According to PBEsol (partly with r2SCAN force constants) + T-matrix and Boltzmann transport, the point defect Ge_As in GaAs (gallium arsenide) (q = -1, without phonon-carrier scattering) (remark: the same calculation in r2SCAN missed its lab check on dopants that give free carriers; the defect's scattering is probably a little low; the change in the bonds probably reaches beyond the atoms calculated) has a κ_L at 300 K with 1 × 10¹⁷ defects/cm³ of 35.9 W/mK, a phonon thermal conductivity at 300 K and a defect density of 1 × 10¹⁸ cm⁻³ of 35.9 W/mK, a lattice thermal conductivity at 300 K for a defect concentration of 1 × 10¹⁹ cm⁻³ of 35.6 W/mK, a κ_L at 300 K with 1 × 10²⁰ defects/cm³ of 33.3 W/mK and a lattice part of the thermal conductivity at 300 K with 1 × 10²¹ defects per cm³ of 24.3 W/mK.

According to PBEsol + defect scattering theory, W on Ni's site in NiSi (space group Pnma) (remark: not checked against measurements) has a Δρ_0,avg/c in the dilute limit of 24.5 μΩ cm per at.%.

According to ωB97X-D3(BJ), gaseous Ta(NtBu)(NMe2)2⁺ (singlet, cation of: (tert-butylimido)bis(dimethylamido)tantalum) has a Hirshfeld charge on Ta of 0.92 e, a Hirshfeld charge of the tert-butylimido group of -0.07 e, a minimum Hirshfeld charge of any NMe2 ligand of 0.06 e and a highest sum of Hirshfeld atomic charges within one dimethylamido ligand of 0.09 e.

At the HSE06-D3(BJ)//r2SCAN+rVV10 level, the reaction Sc* + 3 F* + 2 PMe3(g) → Sc vacancy + ScF3(PMe3)2(g) at a top Sc atom (originally bonded to 5 F) on ScF₃(100) (5-fold-coordinated site) (A = 1.62 nm² per surface cell) (remark: not checked against measurements; the vacancy's form may be peculiar to r2SCAN+rVV10) shows an energy of the overall reaction per atom removed of 3.59 eV.

At the transition-state theory on r2SCAN+rVV10 (no better than guessing on published processes) level, the initial uptake of (2,4-dimethylpentadienyl)(ethylcyclopentadienyl)ruthenium after the inhibitor butanal (100 Pa; a layer with a one-molecule gap in each cell wherever it stays) on bare TiN(100) vs. amorphous SiO₂ (4.1 OH nm⁻²) (P_prec = 10 Pa) (remark: this method missed its lab check on sticking probabilities; first steps on ideal surfaces, not a film's selectivity; one patch of a glass that a learned potential made; the limits are for a further step that takes 1 s or no time; the slab has a lower form; this approach missed its lab check on selectivity; uptake on SiO2 is rough; uptake on TiN(100) may be too low) shows a lower limit of lg(r_TiN(100)/r_SiO₂) at 150 °C of -54.6 and an upper end of the estimated range of log10 of the TiN(100)-to-SiO₂ uptake rate ratio at 150 °C of -46.9.

According to r2SCAN-D4/SMD//B3LYP-D4, the aqueous cleavage of the Si-O bond of Si(OSiH3)(OH)F-OSiH3 (a cluster model of SiO2) by water (3 further explicit waters, in pure water, an alternative to the lowest path found, associative path) (remark: this method missed its lab check) has a Δ‡G at 25 °C (greatest increase from the reactants or any preceding local minimum) of 49.3 kJ mol⁻¹.

At the r2SCAN level, an O atom (bonded to 1 In and 2 Zn; to 2 In and 2 Zn without the defect; 3.15 Å from the defect) at an O vacancy (charge 0; the missing O was bonded to 1 In, 1 Ga and 2 Zn; nearest metals Zn at 1.7 Å, In at 1.7 Å, Ga at 2.0 Å, Zn at 2.4 Å and Zn at 3.5 Å) in a-In–Ga–Zn–O with cation ratio In:Ga:Zn = 2:1:3 (remark: not checked against measurements; a learned potential made the glass; it may ionize in a larger cell; includes a lasting rearrangement of the glass; with the core hole its sign may differ) shows a ΔE_B(O 1s, initial state) with respect to the pristine-film O average of -0.65 eV and an initial-state chemical shift of the O 1s XPS binding energy from the same atom's defect-free value of -0.50 eV.

According to scalar-relativistic r2SCAN, the Sn + Bi system (two neutral atoms in free space) (lowest electronic state found, classical scattering, repulsive part of the potential, Sn projectile on a stationary Bi target, lab-frame energy) (remark: not checked against measurements) has a −(1/N)(dE/dx)_n at E = 157 eV of 434 eV Å², a −(1/N)(dE/dx)_n at E = 470 eV of 864 eV Å², a −(1/N)(dE/dx)_n at E = 1568 eV of 1690 eV Å² and a −(1/N)(dE/dx)_n at E = 4704 eV of 2820 eV Å².

At the DD-PBE0 level, one N atom replacing one O atom in amorphous In-Ga-Zn oxide (In:Ga:Zn atomic ratio 2:2:1) (O site with bonds to Ga (1.85, 1.86 Å) and In (2.25 Å) before defect formation, ε_F at the CBM, μ = ½E(N₂) and ½E(O₂)) (remark: a learned potential made the glass; not checked against measurements, and a related check on crystals missed; a single hole may be bound too weakly; one site in one model) shows an E^f (q = 0) of 4.65 eV.

At the PBE0-D3(BJ)//ωB97X-D3(BJ) level, the formation of the Fe(CO)⁺/I⁻ ion pair in electron collisions with free FeI(CO) molecules (remark: not checked against measurements) shows a thermodynamic threshold energy at 0 K of 7.42 eV.

According to r2SCAN with half a core hole, an O atom (neighbours Zn at 1.95 Å (which has 5 O), Zn at 2.10 Å (5 O), Zn at 2.11 Å (5 O), In at 2.22 Å (6 O)) in amorphous In-Ga-Zn oxide (In:Ga:Zn = 2:1:2) (defect-free, quenched sample 3, 1 eV broadening, energy scale calibrated to ZnO's measured peak) (remark: not checked against measurements; a learned potential made the glass) has an absolute height of the 1st of 4 peaks in the oxygen K-edge absorption spectrum of 1.39 Mb, an O K-edge XAS intensity at the top of peak 2 of 4 (as a cross section) of 0.79 Mb, an O K-edge absorption cross section at the 3rd of 4 peaks of 0.74 Mb and a σ_peak (O K-edge, peak 4 of 4) of 0.55 Mb.

At the r2SCAN level, gallium on the indium site at the (101̄0) inversion domain boundary (IDB*) in InN (indium nitride) (space group P6₃mc, hexagonal) (q = 0) shows a gallium Bader net charge at the nearest site to the fault plane of 1.64 e, a shortest interatomic distance from Ga at the site adjacent to the fault plane (closest site) of 1.979 Å, a QTAIM charge of Ga at a site remote from the fault of 1.64 e, a Ga nearest-neighbour distance far from the fault plane of 1.989 Å and a defect relaxation volume away from the fault, in the bulk-like region of -9.6 Å³.

According to r2SCAN+rVV10, the (010) 180° DW in polar Pca21-phase Hf₀.₇₅Zr₀.₂₅O₂ (with the tetragonal pattern kept and the polar layers shifted by half a cell, cations ordered with one Zr in each 12-atom cell) (remark: not checked against measurements) has a polarization step across the wall, oxygen staying in its cation tetrahedron of 108.0 μC/cm2 and an excess length normal to the domain wall of 8 pm.

At the RPBE level, a single Cu adatom on Ru(0001) with Au in a quarter of its top layer (remark: the same calculation in r2SCAN+rVV10 missed its lab check on metal adatoms; the added element's arrangement is assumed) shows an E_ad, free-atom reference (negative for exothermic adsorption) of -2.693 eV.

At the ωB97M-V//r2SCAN+rVV10 level, the etch step (*Si)2(*SiH)SiH + HF(g) + H2O(g) → (*Si)(*SiH)SiHF + *SiH + H2O(g) (HF breaking the Si-Si back bond, with H2O as the proton's relay) on (2×1) Si(100) with H on every dimer atom, one each (A = 1.18 nm² per surface cell) (remark: not checked against measurements) shows a total binding energy of the two co-adsorbed molecules before reaction (negative if bound) of -0.74 eV, a reaction energy ΔE = E(separated products) − E(separated reactants) of -0.53 eV, an energy of the adsorbed product state with respect to the separated reactants of -0.91 eV and an energy of the desorbed gaseous product relative to its adsorbed state of 0.37 eV.

At the ωB97M-V//ωB97X-D3(BJ) level, the bimolecular gas-phase exchange IrF₆ + BCl₃ → IrClF₅ + BCl₂F (remark: not checked against measurements; strong spin-orbit coupling is left out) shows a transition-state enthalpy at 298 K (relative to the separated reactants, quartet path, step 1 of 2) of 25.9 kJ/mol.